DFT results

When As1 Fe1 Mn1 (P4/nmm) (-1.5% axial strain in the [110] direction) is calculated with PET-OMat-S (machine-learned potential), the energy relative to the unstrained structure is 1.440 meV/atom and the uniaxial normal stress (compression negative) is -2.324 GPa. We ran DFT (r2SCAN) on As1 Mg3 P1 (Pmm2) (remark: without LO-TO splitting) and found that its highest phonon wavenumber at q = 0 (without LO–TO splitting) is 377 cm-1. We ran PET-OMat-S (machine-learned potential) on Ag1 Cu1 In2 (P4mm) (remark: doubtful: it includes the strain energy of another functional's geometry) and found that its E_form is 0.08 eV per atom. When Ag3 Mn2 Ni3 (P-4m2) is calculated with DFT (LDA), the highest spin magnetic moment among all atomic sites is 3.704 Bohr magnetons.